Task: estimate the r²SCAN result for a Pd dopant on a Nb site (Pd_Nb) in hexagonal NbSi2 (space group P6222, hexagonal) (rich limits set by the pure elements or spontaneous vacancies, ignoring other compounds) (remark: not checked against measurements).
Answer: solution energy (Nb-rich, Pd from bulk Pd) 2.12 eV and solution energy (Si-rich, Pd from bulk Pd) 0.52 eV

Q: What does r²SCAN give for cubic CoAl (space group Pm-3m, cubic) (in shear on (123) along [11-1], other stresses relaxed) (remark: run without spin, though a magnetic state lies lower at the highest stress)?
A: The strain normal to the plane (at 21% shear strain) is 2.3 %, the strain normal to the plane (at 24.5% shear strain) is 3.1 %, the strain normal to the plane (at 26.2% shear strain) is 3.6 % and the strain normal to the plane (at 28% shear strain) is 4.0 %.